Simulation summary

DD-PBE0 on HSE06 geometries gives the N–Fe complex (Nᵢ–Fe_Ga) in wurtzite gallium(III) nitride (charge 0, spin 2, about Cs symmetry, nucleus: Ga with 4 N at 1.86 to 1.92 Å, 3.49 Å from the atom with the most spin) a nuclear quadrupole coupling constant (NQCC) of gallium-69 of 27.5 MHz and an atomic spin population (Voronoi partitioning) of -0.004 electrons.

r2SCAN on HSE06 geometries predicts that the H–Ti complex (Hᵢ–Ti_Ga) in β-gallium(III) oxide (charge +1, spin 1/2, on the Ga site with 6 O at a mean 2.00 Å, about C1 symmetry, nucleus: Ga with 4 O at 1.83 to 1.88 Å, 3.46 Å from the atom with the most spin) has a nuclear quadrupole coupling constant (NQCC) of gallium-69 of 17.1 MHz and an atomic spin population (Voronoi partitioning) of 0.002 electrons.